Computed values

Calculations on the (111) surface plane of fcc Ir (slab thickness = 6.7 Å) with LDA (remark: doubtful: it includes the strain energy of another functional's geometry) yield a surface energy of 2.86 J/m2.
Calculations on the (110) surface plane of CoPd2Ni [Pmmm] (slab thickness = 6.4 Å) with EAM (force field) yield a surface energy of 1.61 J/m2.
With LDA, we obtain for the (001) surface of rutile VO2 [P42/mnm] (5.4 Å film) a surface energy of 1.53 J/m2.
With r2SCAN, we obtain for the (10-11) surface plane of AlB2-type MoB2 (slab thickness = 4.1 Å) a surface energy of 1.41 J/m2.
With WC, we obtain for the (100) surface plane of MgHg2Te3 [I-4m2] (slab thickness = 4.6 Å) (remark: doubtful: it includes the strain energy of another functional's geometry) a surface energy of 0.25 J/m2.
With LDA, we obtain for the (11-20) surface plane of LaAl2Ge2 [P-3m1] (slab thickness = 6.5 Å) (remark: doubtful: it includes the strain energy of another functional's geometry) a surface energy of 1.05 J/m2.
With PBE, we obtain for the (110) surface plane of TaVRu2 [P4/mmm] (slab thickness = 6.2 Å) (remark: doubtful: it includes the strain energy of another functional's geometry) a surface energy of 2.56 J/m2.
With SevenNet-l3i5 (machine-learned potential), we obtain for the (010) surface plane of CoCuAl2 [Pmn21] (slab thickness = 9.4 Å) a surface energy of 1.52 J/m2.
Calculations on the (11-20) surface of SrAlGeH [P3m1] (4.2 Å film) with PET-OMAD-S (machine-learned potential) yield a surface energy of 0.96 J/m2.
With PBEsol, we obtain for the (110) surface plane of Fe [Fm-3m] (slab thickness = 8.4 Å) (remark: doubtful) a surface energy of 3.65 J/m2. When Fe (phase not stated) is measured, the mean surface energy is 2.1 J/m² (generally measured just below melting point).
Calculations on the (100) surface plane of ordered In0.6Ga0.4 [I4/mmm] (slab thickness = 3.4 Å) with PET-OMat-S (machine-learned potential) yield a surface energy of 0.48 J/m2.
With PBE, we obtain for the (11-20) surface plane of ordered AgCl0.5Br0.5 [R-3m] (slab thickness = 7.9 Å) (remark: doubtful: it includes the strain energy of another functional's geometry) a surface energy of 0.20 J/m2.